Calculated properties

Within DD-PBE0 on HSE06 geometries, the point defect Li<sub>Zn</sub> in InGaZnO<sub>4</sub> (IGZO) (space group P2/m, #10) (Ga and Zn ordered in rows, charge +1, spin 1, about C1 symmetry, nucleus: In with 6 O at 2.15 to 2.26 Å, 3.09 Å from the atom with the most spin) is found to have a NQCC of ¹¹⁵In of 203 MHz and a local spin population from Voronoi analysis of -0.003 electrons.

The point defect Sc<sub>In</sub> in bixbyite indium oxide (charge +1, spin 1/2, on the In site with 6 O at a mean 2.19 Å, about C1 symmetry, nucleus: In with 6 O at 2.12 to 2.21 Å, 2.21 Å from the atom with the most spin) was studied in DD-PBE0 on HSE06 geometries, where its NQCC of ¹¹⁵In equals -102 MHz and its local spin population from Voronoi analysis equals -0.009 electrons.